Crystal & Space group & System & Functional & Remark & Result \\
\hline
NH$_{2}$ adlayer on Si-terminated TaSi$_{2}$(10$\bar{1}$2) & - & lateral cell area: 1.53 nm² & rev-vdW-DF2 & the surface itself rearranges; lies above a mixture of thinner and denser layers in rev-vdW-DF2; may be far too high, as forms that rebuild the surface were set aside & φ (coverage 14.4 nm⁻²) 2.37 eV; average Bader charge per adsorbate at a coverage of 14.4 nm⁻² -0.77 e \\
amorphous In-Ga-Zn oxide (In:Ga:Zn = 1:1:4) & - & O atom (bonded to 1 In, 1 Ga and 2 Zn; 3.20 Å from the defect) at an O vacancy (charge +2; the missing O was bonded to 1 In and 3 Zn; nearest metals Zn at 2.0 Å, Zn at 2.3 Å, In at 2.4 Å, Zn at 2.6 Å and Zn at 3.3 Å) & DFT-r2SCAN & not checked against measurements; a learned potential made the glass; without the cell's charged background, about 0.2 eV higher per unit of positive charge; with the core hole its sign may differ & O 1s binding energy shift without final-state effects, relative to the O average in the defect-free film 0.19 eV; change in the atom's initial-state O 1s binding energy on introducing the defect 0.36 eV \\
non-crystalline InGaZnO$_{4}$ & - & O atom (bonded to 2 In and 1 Ga at 1.80 to 2.10 Å), defect-free, melt-quenched sample 5 & HSE06 on r²SCAN geometries & such values missed their lab check; a learned potential made the glass & ¹⁷O quadrupole coupling C_Q (eQV_zz/h) 5.43 MHz \\
HfO$_{2}$/SiO$_{2}$ on a (001)-oriented silicon substrate & - & Si atom (bonded to 3 O at 1.63 to 1.65 Å and 1 Si at 2.41 Å; 1.4 Å from the defect's centre; 1.4 Å into the amorphous SiO2 from the SiO2/HfO2 interface nearest the channel's upper face) at an O vacancy (charge 0; 2.7 Å into the amorphous SiO2 from the SiO2/HfO2 interface nearest the channel's upper face) in a stack & PBEsol ΔSCF on HSE06 geometries & atoms' shifts narrowly missed their lab check; one small model of the interface; the frozen core made Si's shifts 12% too large in test molecules & Si 2p core-level shift relative to the same atom in the defect-free structure -0.63 eV; ΔE$_{B}$^initial(Si 2p) vs. the same atom without the defect -0.18 eV; final-state (screening) contribution to the Si 2p binding energy shift relative to the same atom in the defect-free structure -0.45 eV \\
GaLi$_{2}$Rh & #216 & DFT-r2SCAN optimised crystal structure & LAK & - & mean Fermi velocity v$_{F}$ 8.82 ×10⁵ m/s \\
Al(CH$_{3}$)Cl* → AlCl* + CH$_{3}$* on Al/Rh-terminated RhAl(110) & - & - & harmonic transition-state theory on r²SCAN+rVV10//rev-vdW-DF2 & the same calculation in rev-vdW-DF2 missed its lab check on barriers & log10 of the rate constant of the forward reaction in s⁻¹ at 200 °C 8.0; log10 of the rate constant of the forward reaction in s⁻¹ at 300 °C 8.7; log10 of the rate constant of the forward reaction in s⁻¹ at 400 °C 9.1; log10 of the reverse reaction rate per site in s⁻¹ at unit coverages and 300 °C 8.4 \\
a free-standing (112) film of 6 cation layers cut from anatase (I41/amd) TiO2 & - & with 1 × (O replaced by 2 F) on each face per 29 Å² cell & r²SCAN+rVV10 & not checked against measurements & average cation Bader charge in cation layer 1 from the surface (averaged over both surfaces) 2.33 e; average cation Bader charge in cation layer 2 from the surface (averaged over both surfaces) 2.35 e; average cation Bader charge in cation layer 3 from the surface (averaged over both surfaces) 2.36 e \\
the reaction AlH2(N(CH3)3)* → AlH2* + N(CH3)3* on Al/Ni-terminated NiAl(110) & - & - & RPBE//rev-vdW-DF2 & this method puts whole depositions too far uphill & ΔE$_{r}$ (each adsorbed species calculated separately) 0.28 eV \\
4H hexagonal LaYbO3 & - & stress-free & DFT (LDA) & not checked against measurements; the 4H hexagonal cell is probably only metastable; the 4H hexagonal cell's phonons weren't tested & relative energy (perovskite = 0) 660.5 meV per formula unit \\
AlMe2Cl adsorbed on AlN(10-10), with one OH on each top Al and one H on each top N & - & not dissociated, surface concentration 1.08E14 cm-2 & r²SCAN+rVV10 & not checked against measurements; the surface is metastable, as it has a lower form & adsorption energy relative to half a free dimethylaluminium chloride molecule, [AlMe2Cl]2 -1.09 eV \\
separation of gas-phase Cu(PH$_{3}$) into neutral Cu and PH$_{3}$ fragments & - & - & PBE0-D3(BJ)//ωB97X-D3(BJ) & not checked against measurements & ΔE$_{diss}$(0 K) 0.49 eV \\
β-Si3N4(0001) with 6.0 NH2 and 6.0 NH per nm² & - & N atom (in C10H24N3W; bonded to 2 C and W) of the adsorbed product of the step N-H* + W(NtBu)2(NMe2)2 → N-W(NtBu)2(NMe2)* + HNMe2, coverage 0.67 per nm² & r²SCAN ΔSCF on r²SCAN+rVV10 geometries & its lab check passed, but had no case like this; the product may have lower forms & N 1s XPS peak position on a binding-energy scale zeroed at the adsorbate-free surface's vacuum level and calibrated with one measured line 402.55 eV; N 1s relative binding energy (substrate line set to zero) 2.13 eV; N 1s initial-state shift vs. the substrate line 2.02 eV; N 1s final-state shift vs. the substrate line 0.11 eV \\
rutile SnO$_{2}$(110) after surface fluorination to a terminal F coverage of 4.7/nm² and a bridging F coverage of 4.7/nm² & - & etch step *SnF + *O + HF(g) + H2O(g) → *SnF-F + *O-H + H2O(g) (HF splitting its H-F bond over SnF and O, with H2O as the proton's relay), A = 1.29 nm² per surface cell & ωB97M-V//r²SCAN+rVV10 & not checked against measurements; a barrierless path may exist; a higher saddle may lie on the way; sensitive to the slab's thickness; the products lie above the transition state; the saddle covers only a later part of the step & ΔE‡ relative to the initial state 0.15 eV; ΔE$_{TS}$ (relative to the separated reactants) -0.96 eV \\
NbN (niobium nitride) & #187 & Nb-site W & PBEsol on r²SCAN geometries & not checked against measurements & E$_{sol}$(W), μ_W = E$_{bulk}$(W), μ_Nb = E$_{bulk}$(Nb) 1.38 eV \\
adsorbed cyclo[C(CH$_{2}$CH$_{3}$)(SiH$_{3}$)CHCHCHCH] on the Ni-terminated δ-Ni$_{2}$Si(100) surface (axes b < a < c) & - & - & r²SCAN+rVV10//rev-vdW-DF2 & the same calculation in rev-vdW-DF2 missed its lab check on binding energies & harmonic-oscillator adsorption free energy at 10 Pa, 200 °C -1.98 eV; harmonic-oscillator adsorption free energy at 10 Pa, 300 °C -1.66 eV; harmonic-oscillator adsorption free energy at 10 Pa, 400 °C -1.34 eV \\
NbO$_{3}$Sr & #62 & r²SCAN geometry, a < c < b setting & r²SCAN + SOC & - & areal ballistic conductance for transport normal to the (001) plane 0.508 ×10¹⁵ S/m²; areal ballistic conductance for transport normal to the (100) plane 0.512 ×10¹⁵ S/m²; areal ballistic conductance for transport normal to the (010) plane 0.443 ×10¹⁵ S/m²; areal ballistic conductance for transport normal to the (110) plane 0.530 ×10¹⁵ S/m²; areal ballistic conductance for transport normal to the (101) plane 0.450 ×10¹⁵ S/m²; areal ballistic conductance for transport normal to the (011) plane 0.527 ×10¹⁵ S/m² \\
bare W(110) & - & tris(dimethylamino)silane adsorbed on a full inhibitor layer of butanethiol (bound by BuSH → C4H9* + S* + ½ H2; 2.7 per nm²), 1.48 nm² cell & transition-state theory on r²SCAN+rVV10 & not checked against measurements; with estimated vibrations & E$_{a}$(molecular desorption, 250 °C) in the Arrhenius rate law 0.76 eV; log10 of the pre-exponential factor for molecular desorption in s⁻¹ at 250 °C 18.3; base-10 logarithm of the rate constant for desorption of the intact molecule in s⁻¹ at 150 °C 9.3; base-10 logarithm of the rate constant for desorption of the intact molecule in s⁻¹ at 250 °C 11.0; base-10 logarithm of the rate constant for desorption of the intact molecule in s⁻¹ at 350 °C 12.2 \\
hydroxylated ZrO$_{2}$($\bar{1}$11) in the monoclinic phase, with 4.5 bridging OH/nm² & - & reaction O-H* + MoCl5 → O-MoCl4* + HCl at a full inhibitor layer of bis(dimethylamino)dimethylsilane (bound by SiMe2(NMe2)2 + H* → SiC4H12N* + C2H7N; 2.3 per nm²), less one molecule per cell,, in-plane cell area 1.33 nm², pressure of the gas 10 Pa & transition-state theory on optB88-vdW//r²SCAN+rVV10 & not checked against measurements; with estimated vibrations & Arrhenius E$_{a}$ of the reaction from the adsorbed state at 400 °C 1.57 eV; lg(k/s⁻¹) for the reaction starting from the adsorbed state, 400 °C 1.9; log10(k$_{rev}$/s⁻¹) at 400 °C 4.2; log10 of the reaction probability at 400 °C 0.0 \\
F at the Σ5 (001) twist grain boundary in bcc Mo & - & 1.01 solute atoms per nm² & RPBE & the same calculation in r2SCAN missed its lab check & segregation energy at the most favorable segregation site, referenced to the lowest-energy bulk Mo site (negative means segregation is favorable) -2.15 eV \\
tungstenite (tungsten disulfide) & #194 & W-site Co, atoms exchanged with reservoirs of the pure elements & DFT-HSE06 & a hybrid suits this metal reservoir poorly; not checked against measurements & E$_{form}$ (E$_{F}$ at midgap) 3.72 eV; favored charge state for the Fermi level at the gap center -1 e; formation energy in the 0 charge state with the Fermi level at the valence band maximum 4.02 eV; formation energy in the -1 charge state with the Fermi level at the valence band maximum 4.52 eV; formation energy in the -2 charge state with the Fermi level at the valence band maximum 5.54 eV \\
amorphous In-Ga-Zn oxide (In:Ga:Zn = 4:1:1) & - & O atom (bonded to 3 In; 3.03 Å from the defect) at interstitial H (charge +1; as a hydroxyl; nearest metals Ga at 2.4 Å, In at 2.7 Å, In at 2.7 Å, Ga at 2.9 Å and Ga at 3.1 Å) & LAK on r²SCAN geometries & such values missed their lab check; a learned potential made the glass & ¹⁷O quadrupole coupling C_Q (eQV_zz/h) 4.36 MHz \\
monoclinic hafnium oxide & #14 & Hf-site Sr, total magnetic moment 1 μB for q = -1 and 0 μB for q = -2 & HSE06 + one-dimensional multiphonon theory & one charge is never the lowest (negative U); the host also self-traps holes; from an extrapolated curve; near or past the s-wave limit, so it only shows fast capture; such values missed their lab check badly, and real capture can be far faster & hole-capture cross section of the -2 charge state at room temperature, direct multiphonon process 5.5e-14 cm²; hole-capture cross section of the -2 charge state at 150 K, direct multiphonon process 1.2e-13 cm²; hole-capture cross section of the -2 charge state at 450 K, direct multiphonon process 3.2e-14 cm²; direct multiphonon rate coefficient for hole capture at room temperature into the defect with initial charge q = -2 3.6e-07 cm³/s; activation energy of the hole capture cross section near 300 K for charge state -2 -0.03 eV \\
Cu3 cluster adsorbed on clean RuO$_{2}$(110) & - & putative global minimum, unreacted with the surface & r²SCAN+rVV10 & this method missed its lab check; the slab's magnetism may be an artefact & binding energy per atom relative to isolated adatoms (positive = bound) 0.79 eV; single-atom removal energy, referenced to an isolated adatom on the surface 0.84 eV; E$_{f}$/atom, referenced to the bulk metal 0.89 eV; energy released per atom on forming the adsorbed cluster from free gas-phase atoms (positive if exothermic) 3.24 eV \\
deprotonation of aqueous [Ga(NH$_{3}$)(H$_{2}$O)$_{5}$]³⁺ to give [Ga(NH$_{3}$)(OH)(H$_{2}$O)$_{4}$]²⁺ and H⁺ & - & - & PBE0-D3(BJ)/SMD//B3LYP-D4 with 12 explicit outer waters & the same calculation in ωB97M-V/SMD missed its lab check; the method's mean absolute error on like measurements is 2.2 log units & pKa value at 25 °C 2.3 \\